First-principles data

* P2S3 (diphosphorus trisulfide) (Pnma): SCAN+rVV10 ΔE_f -0.1 eV atom⁻¹ [measured: P2S3 (phase not stated): formation enthalpy = -19.2 kcal/mol (298 K)]
* rhombohedral beta-CuCNS: RPA@r2SCAN ΔE_f 0.1 eV atom⁻¹
* In2Al2AsBi3 (R3m): PET-MAD-S 1.6 (machine-learned potential) ΔE_f -0.1 eV atom⁻¹
* Al3N2P (Imm2): DFT (LDA) ΔE_f -1.3 eV atom⁻¹